Simulation summary

Formula & Symmetry & Case & Theory & Result & measured \\
\hline
BaMgF4 & Cmcm & +2% uniaxial strain along [010] & HSE06+BSE & binding energy E_bind of the lowest momentum-direct exciton 1.449 eV; spectral position of the lowest-energy bright exciton 7.817 eV; BSE refractive index at 589 nm 1.536 & unstrained BaMgF4 (Cmc21): refractive index = 1.4508 (single crystal, at 532 nm, least principal value, 298 K) \\
iron monoboride (FeB) & P-6m2 & uniaxial [1-100] strain of +1.5%, laterally clamped & mBEEF & N(E) within ~0.2 eV of EF 0.409 states/eV per atom; Fermi-surface average of vF 3.873 10⁵ m/s; energy difference ΔE with respect to the unstrained lattice 2.613 meV per atom; uniaxial stress (tension positive) 7.208 GPa & - \\